Simulation summary

formula, symmetry, system, method, remark, result
AlH2(CH3) adsorbed on Al-terminated RuAl(100), -, -, RPBE//rev-vdW-DF2, the same calculation in rev-vdW-DF2 missed its lab check, "adsorption energy (negative if bound) -1.92 eV; formation energy (against Al(s), CH4(g) and H2(g)) -0.37 eV"
amorphous In-Ga-Zn oxide (In:Ga:Zn = 5:1:3), -, "In atom (bonded to 5 O; to 6 O without the defect; 2.49 Å from the defect) at an O vacancy holding one H (charge +1; as H on metal; the missing O was bonded to 3 In and 1 Zn; nearest metals In at 1.9 Å, In at 2.5 Å, In at 2.5 Å, Zn at 2.6 Å and In at 3.3 Å)", DFT (r2SCAN), "not checked against measurements; a learned potential made the glass; includes a lasting rearrangement of the glass; without the cell's charged background, about 0.2 eV higher per unit of positive charge; with the core hole its sign may differ", initial-state In 1s binding-energy shift (relative to its element's mean in the defect-free film) -0.23 eV; initial-state In 1s binding-energy shift (relative to the same atom without the defect) 0.17 eV
aqueous oxidation of the Si-Si bond of SiH2-SiH2 in the ring SiH2(SiH2)3 (a cluster model of amorphous silicon) by HO2⁻, -, "reactants plus 3 explicit H2O, etchant conc. 1 M, multistep oxidative route", DLPNO-CCSD(T)/CBS//B3LYP-D4 plus ωB97M-V/SMD solvation, this method missed its lab check, "Gibbs energy barrier at 25 °C (largest rise from the reactants or any minimum reached first, even off the path) 33.5 kJ/mol; log10 of the Eyring rate per bond in s⁻¹ (25 °C, 1 mol/L of etchant) 6.9"
Mo(NH3)(CO)(ads) on β-Mo2N(001) (Mo/N-term.), -, -, optB88-vdW//rev-vdW-DF2, the same calculation in rev-vdW-DF2 missed its lab check, "formation energy (against Mo(s), CH4(g), H2O(g), NH3(g) and H2(g)) 1.04 eV"
unsupported 6-cation-layer ZrO2 (010) slab cleaved from the monoclinic P21/c phase, -, 1 × (2 N replacing 3 O) per surface in a 27 Å² cell, r2SCAN+rVV10, not checked against measurements, surface stress along the cell's 5.13 Å edge (positive if tensile) -0.73 N/m; surface stress perpendicular to the cell's 5.13 Å edge (positive if tensile) 1.61 N/m; magnitude of the shear surface stress along the cell's 5.13 Å edge 1.18 N/m
"Si0.5Ge0.5(100)-(2×1), with one H on each dimer atom", -, "reaction Si-H* + BCl3 → Si-BCl2* + HCl (ligand exchange on a hydrogen-ended surface), 1.22 nm² cell", ωB97M-V//r2SCAN+rVV10, not checked against measurements; one random arrangement of the alloy, "activation barrier (from the adsorbed state) 1.75 eV; transition-state energy (relative to the separated reactants) 1.40 eV; reverse barrier (from the adsorbed products) 1.06 eV; overall barrier (largest rise from any state to a later one, desorption included) 1.75 eV"
amorphous indium gallium zinc oxide with an atomic ratio of In:Ga:Zn = 2:3:1, -, "Ga atom (neighbours O at 1.83, 1.83, 1.84 and 1.86 Å; nearest metal Ga at 2.84 Å; 4.58 Å from the defect) at an O vacancy (charge +1; the missing O was bonded to 1 In and 2 Ga; nearest metals Ga at 1.8 Å, In at 1.9 Å, Ga at 2.8 Å, Ga at 3.2 Å and Ga at 3.6 Å)", LAK on r2SCAN geometries, a learned potential made the glass; this form is never the stable one in HSE06, net s spin on the atom (in its PAW sphere) 0.002 electrons; net p spin on the atom (in its PAW sphere) 0.002 electrons; net d spin on the atom (in its PAW sphere) 0.001 electrons
the reaction CH3C(C)CH* → CH3C(C)C* + H* on Rh(111), -, -, RPBE//rev-vdW-DF2, -, activation barrier from the adsorbed reactant 0.80 eV
amorphous InGaZnO4 quenched at 270 K/ps, -, "In atom (bonded to 5 O; 3.66 Å from the defect) at interstitial H (charge -1; as H on metal; nearest metals Zn at 1.7 Å, In at 2.0 Å, Zn at 2.1 Å, Ga at 2.7 Å and Ga at 3.4 Å)", DFT (r2SCAN), "such values missed their lab check, which had only other elements; a learned potential made the glass; usually not the lowest form at this charge", quadrupole coupling C_Q of ¹¹⁵In -251 MHz; field-gradient asymmetry η 0.76
a-In-Zn-O (cation ratio In:Zn = 1:1), -, "Zn atom (bonded to 4 O; 3.76 Å from the defect) at an O vacancy holding one H (charge -1; as H on metal; the missing O was bonded to 3 In and 1 Zn; nearest metals In at 1.7 Å, In at 2.3 Å, In at 2.5 Å, In at 2.5 Å and Zn at 3.5 Å)", DFT (r2SCAN), "such values missed their lab check; a learned potential made the glass; it may ionize in a larger cell; metals trap two of the electrons, and in HSE06 such forms are almost never as stable as charge +1", quadrupole coupling C_Q of ⁶⁷Zn 25.6 MHz; field-gradient asymmetry η 0.51
zinc blende AlN doped with 20.8% Sc on the cation sites, -, "zero external stress, random alloy modelled by one Al38Sc10N48 SQS", r2SCAN+rVV10, -, effective coordination number of Al 4.0; mean bond length of Al 1.904 Å; effective coordination number of Sc 4.0; mean bond length of Sc 2.062 Å; effective coordination number of N 3.9; mean bond length of N 1.926 Å
gas-phase reaction WF6 → WF5 + F, -, -, r2SCAN-D4//PBE0-D3(BJ), -, bond dissociation enthalpy at 298 K 525.3 kJ/mol
tetragonal (P42/nmc) HfO2 with Al on 12.5% of the cation sites and compensating vacancies on 3.12% of the O sites, -, "clamped to the polar phase's (111) plane at +2% biaxial strain, in its own lowest orientation, one quasi-random Hf28Al4O62 cell", r2SCAN+rVV10, "not checked against measurements; the tetragonal cell is distorted, and is tetragonal only on average", shortest edge of the pseudocubic cell 5.054 Å; middle edge of the pseudocubic cell 5.056 Å; longest edge of the pseudocubic cell 5.231 Å
gaseous AlMe(dmae), -, name: (2-dimethylaminoethoxo)(methyl)aluminium, ωB97X-D3(BJ), -, zero-point energy 4.973 eV
clean (110) surface of tungsten, -, "tetrakis(dimethylamido)zirconium adsorbed on a full inhibitor layer of butanethiol (bound by BuSH → C4H9* + S* + ½ H2; 2.7 per nm²), less one molecule per cell,, in-plane cell area 1.48 nm²", transition-state theory on optB88-vdW//r2SCAN+rVV10, not checked against measurements; its electronic state is in doubt; with estimated vibrations, Arrhenius activation energy of molecular desorption (250 °C) 1.14 eV; log10 of the rate constant of molecular desorption in s⁻¹ (150 °C) 5.3; log10 of the rate constant of molecular desorption in s⁻¹ (250 °C) 8.0; log10 of the rate constant of molecular desorption in s⁻¹ (350 °C) 9.7
H2O(a) → OH(a) + H(a) on the Mo(110) surface with a preadsorbed oxygen density of 15.2 atoms/nm², -, slab cell with a surface area of 1.12 nm², RPBE//rev-vdW-DF2, "the barrier may be too high, as the path starts above the reactants' lowest state; the surface itself rearranges; the layer rearranges into a higher form than its reference, and a lower one may exist", "energy of the transition state relative to the gas-phase reactant 3.60 eV; energy of the transition state less that on the clean surface, both relative to the gas 3.35 eV"
polar o-HfO2 with 6.25% of the cations replaced by Gd and 1.56% of the O sites left vacant as compensation, -, "(111) film, biaxial strain ε = +3%, one quasi-random cation arrangement in a Hf30Gd2O63 cell", r2SCAN+rVV10, -, effective coordination number of Gd 6.5; mean bond length of Gd 2.317 Å; effective coordination number of Hf 6.4; mean bond length of Hf 2.136 Å; effective coordination number of O 3.3; mean bond length of O 2.144 Å
SiH2Cl2 + AlH3 → SiH3Cl + AlH2Cl (gas-phase ligand exchange), -, -, transition-state theory with Eckart tunneling on ωB97M-V//ωB97X-D3(BJ), "not checked against measurements; overstated, as the saddle lies below the reactants", "log10 of the reaction probability per collision (100 °C, high-pressure limit) -4.7; log10 of the reaction probability per collision (200 °C, high-pressure limit) -4.6; log10 of the reaction probability per collision (300 °C, high-pressure limit) -4.5; log10 of the reaction probability per collision (400 °C, high-pressure limit) -4.4"
indium arsenide, No. 216, "antiphase boundary with (110) as its boundary plane, after a lateral shift from the ideal structure, 2% in-plane biaxial compressive strain", DFT (r2SCAN), not checked against measurements, fault energy 469 mJ/m²
clean TiN (100) facet, -, "tetrakis(dimethylamido)zirconium adsorbed on a full inhibitor layer of bis(dimethylamino)dimethylsilane (bound by SiMe2(NMe2)2 → SiC4H12N* + C2H6N*; 1.1 per nm²), in-plane cell area 1.78 nm²", r2SCAN+rVV10, not checked against measurements, molecular adsorption energy (negative if bound) -0.87 eV
aqueous cleavage of the Ge-Ge bond of Ge(GeH3)(OH)2-GeH3 (a cluster model of germanium) by water (helped by ethylenediamine), -, "microsolvated by 3 extra waters, 1 mol/L etchant, associative route", LC-ωPBE-D3(BJ)/SMD//B3LYP-D4, this method missed its lab check; ωB97M-V's barriers for Ge and SiGe are far above those from measured etch rates, "Gibbs energy barrier at 25 °C (largest rise from the reactants or any minimum reached first) 95.0 kJ/mol; log10 of the Eyring rate per bond in s⁻¹ (25 °C, 1 mol/L of etchant) -3.9"
a 5-layer stack of WSe2 in AbA CaC AcA CbC BcB stacking, -, "sites lettered from the bottom, anions in capitals", rev-vdW-DF2, not checked against measurements, mean electrostatic potential at layer 2's atoms minus layer 1's (from the bottom) 61.1 mV; mean electrostatic potential at layer 3's atoms minus layer 2's (from the bottom) 0.1 mV; mean electrostatic potential at layer 4's atoms minus layer 3's (from the bottom) -51.7 mV; mean electrostatic potential at layer 5's atoms minus layer 4's (from the bottom) -10.8 mV
alpha-germanium selenide, -, yttrium replacing germanium (Y_Ge), hybrid DFT (HSE06), -, "distance from the Y atom to its nearest neighbour, Se (charge +1) 2.84 Å; displacement of the Y atom from the lattice site (charge +1) 0.58 Å"
gas-phase dissociative ionization e⁻ + HfCl(OMe)2 → Hf(OMe)2 + Cl⁺ + 2 e⁻, -, -, r2SCAN-D4//ωB97X-D3(BJ), not checked against measurements, thermochemical threshold energy at 0 K 18.65 eV